Calculated properties

DFT-PBEsol predicts that the band of the O-H stretch of weakly hydrogen-bonded OH bonded to Si (one mode per cell) at the reacting site after the step O-H* + Ru(EtCp)(dmpd) → O-Ru(dmpd)* + EtCpH (dmpd = 2,4-dimethylpentadienyl) on hydroxylated α-cristobalite SiO<sub>2</sub>(101) (single silanols, 4.9 OH/nm²) (cell covering 1.6 square nanometres) (remark: such values missed their lab check in r2SCAN+rVV10; the product may have lower forms) has a wave number (harmonic) of 3187 cm⁻¹.